Compound & Space group & System & Method & Remark & Result \\
\hline
cubic diamond (carbon) & - & Li substitutional (Li$_{C}$), charge 0, spin 3/2, about C3v symmetry, nucleus: C with 4 C at 1.48 to 1.55 Å, 1.48 Å from the atom with the most spin, mean of 3 alike & DD-PBE0 on HSE06 geometries & - & A$_{iso}$(¹³C) -5.57 MHz; anisotropic ¹³C HFC A$_{aniso}$ (A∥ = A$_{iso}$ + 2A_aniso) 0.99 MHz; integrated spin magnetization in the atom's Voronoi volume 0.009 electrons \\
4H-silicon carbide & #186 & Mo in an interstitial position (Mo$_{i}$), 4H polytype, charge +3, spin 3/2, about C3v symmetry, nucleus: C with 4 Si at 1.76 to 1.89 Å, 4.02 Å from the atom with the most spin, mean of 3 alike & r2SCAN on HSE06 geometries & the ground state is unsure; in a test radical the isotropic part was over 25% off the all-electron value & A$_{iso}$(¹³C) 4.09 MHz; anisotropic ¹³C HFC A$_{aniso}$ (A∥ = A$_{iso}$ + 2A_aniso) 1.05 MHz \\